Calculated properties

interstitial hydrogen close to the interface between pseudomorphic Al0.25Ga0.75N and GaN(0001), Al0.25Ga0.75N on N-face GaN(000-1), interface 2, 2.5 Å deep in the GaN, 1 N neighbours for q = +1, 3 Ga for q = -1 / r²SCAN (remark: one site in one model; shallow levels aren't counted) / stable charge with the Fermi level at the VBM of GaN: 1 e / stable charge with the Fermi level at the CBM of GaN: -1 e